First-principles data

Compound  Symmetry  Functional  Result
Y2NiPt3Ge4  P-4m2  r²SCAN  ωp 4.71 eV; √⟨v_F²⟩ 5.00 ×10⁵ m/s; ρλ 11.9 ×10⁻¹⁶ Ω m²; minimum plasma energy ħω_p 4.09 eV; maximum plasma frequency 4.99 eV; resistivity × MFP along the best axis 10.5 ×10⁻¹⁶ Ω m²
Np2C3  I-43d  r²SCAN  ωp 1.12 eV; √⟨v_F²⟩ 1.29 ×10⁵ m/s; ρλ 53.2 ×10⁻¹⁶ Ω m²
CaY₁₂Ni₆  Im3̄  r²SCAN  ωp 1.29 eV; √⟨v_F²⟩ 1.33 ×10⁵ m/s; ρλ 41.8 ×10⁻¹⁶ Ω m²; charge-current spin polarization Pj 13 %
ScPdIn5  P4/mmm  r²SCAN  ωp 5.26 eV; √⟨v_F²⟩ 8.11 ×10⁵ m/s; ρλ 15.1 ×10⁻¹⁶ Ω m²; minimum plasma energy ħω_p 3.75 eV; maximum plasma frequency 5.88 eV; resistivity × MFP along the best axis 12.4 ×10⁻¹⁶ Ω m²
Ni₄Rh₅  I4/mmm  r²SCAN  ωp 4.94 eV; √⟨v_F²⟩ 3.47 ×10⁵ m/s; ρλ 8.30 ×10⁻¹⁶ Ω m²; minimum plasma energy ħω_p 4.83 eV; maximum plasma frequency 5.15 eV; resistivity × MFP along the best axis 7.32 ×10⁻¹⁶ Ω m²
Fe6Zn2CN  C2/m  r²SCAN  ωp 2.31 eV; √⟨v_F²⟩ 2.07 ×10⁵ m/s; ρλ 20.4 ×10⁻¹⁶ Ω m²; minimum plasma energy ħω_p 2.06 eV; maximum plasma frequency 2.63 eV; resistivity × MFP along the best axis 15.3 ×10⁻¹⁶ Ω m²
YbGa2  P63/mmc  r²SCAN  ωp 2.34 eV; √⟨v_F²⟩ 4.00 ×10⁵ m/s; ρλ 38.7 ×10⁻¹⁶ Ω m²; minimum plasma energy ħω_p 1.53 eV; maximum plasma frequency 2.65 eV; resistivity × MFP along the best axis 31.1 ×10⁻¹⁶ Ω m²
Y₈Ru₃Au₂  Cmmm  r²SCAN  ωp 2.89 eV; √⟨v_F²⟩ 3.50 ×10⁵ m/s; ρλ 22.1 ×10⁻¹⁶ Ω m²; minimum plasma energy ħω_p 2.67 eV; maximum plasma frequency 3.11 eV; resistivity × MFP along the best axis 21.0 ×10⁻¹⁶ Ω m²
La₃NiGa₂  Pnma  r²SCAN  ωp 1.85 eV; √⟨v_F²⟩ 2.22 ×10⁵ m/s; ρλ 34.4 ×10⁻¹⁶ Ω m²; minimum plasma energy ħω_p 1.31 eV; maximum plasma frequency 2.28 eV; resistivity × MFP along the best axis 23.2 ×10⁻¹⁶ Ω m²
Ba₄PdAu₂  C2/m  r²SCAN  ωp 2.25 eV; √⟨v_F²⟩ 3.69 ×10⁵ m/s; ρλ 38.1 ×10⁻¹⁶ Ω m²; minimum plasma energy ħω_p 1.98 eV; maximum plasma frequency 2.40 eV; resistivity × MFP along the best axis 33.1 ×10⁻¹⁶ Ω m²
HfNbSi2As2  P4mm  r²SCAN  ωp 3.66 eV; √⟨v_F²⟩ 5.81 ×10⁵ m/s; ρλ 22.8 ×10⁻¹⁶ Ω m²; minimum plasma energy ħω_p 2.07 eV; maximum plasma frequency 4.24 eV; resistivity × MFP along the best axis 17.2 ×10⁻¹⁶ Ω m²
Ti₃MoC₄  R3̄m  r²SCAN  ωp 4.00 eV; √⟨v_F²⟩ 5.12 ×10⁵ m/s; ρλ 16.6 ×10⁻¹⁶ Ω m²; minimum plasma energy ħω_p 3.89 eV; maximum plasma frequency 4.06 eV; resistivity × MFP along the best axis 15.7 ×10⁻¹⁶ Ω m²